Computed values

At the r2SCAN level, CaGeSr [Pnma] shows an ion-clamped dielectric constant (r²SCAN) of 12.40.
At the r2SCAN level, O24SmY15 [C2] shows an ion-clamped dielectric constant (r²SCAN) of 3.77.
According to r2SCAN, B2H2In2K2O18P4 [P-1] has an ion-clamped dielectric constant (r²SCAN) of 2.58.
According to r2SCAN, chalcopyrite As2MgSi [I-42d] has an ion-clamped dielectric constant (r²SCAN) of 8.66.
At the r2SCAN level, Tl6Si2O7 [P-3] shows an ion-clamped dielectric constant (r²SCAN) of 4.69.
At the r2SCAN level, PbZn26O27 [F-43m] shows an ion-clamped dielectric constant (r²SCAN) of 4.66.
At the r2SCAN level, O32PbPt7S8 [P-1] shows an ion-clamped dielectric constant (r²SCAN) of 3.26.
According to r2SCAN, CaZn3O4 [Pm-3m] has an ion-clamped dielectric constant (r²SCAN) of 4.80.
According to r2SCAN, chalcopyrite AgInS2 [I-42d] has an ion-clamped dielectric constant (r²SCAN) of 6.64.
At the r2SCAN level, Na2TeO4 [Pbcn] shows an ion-clamped dielectric constant (r²SCAN) of 2.95.
According to r2SCAN, Ag2HgSe4Si [I-4] has an ion-clamped dielectric constant (r²SCAN) of 8.45.
According to r2SCAN, C16Hf7N32Ti [C2] has an ion-clamped dielectric constant (r²SCAN) of 4.36.